formula  system  method  remark  energy change on reactive adsorption of the gas-phase molecule (negative if exothermic) [eV]
Zr(NMe2)4 adsorbed on Si(100)-(2×1), with one OH and one H on each dimer, and every OH on the same side of the row  coverage 0.85 per nm², reacted: ZrC8H25N4 (with H from the surface, on O)  RPBE-D3//r²SCAN+rVV10  not checked against measurements; other products may be lower  -2.58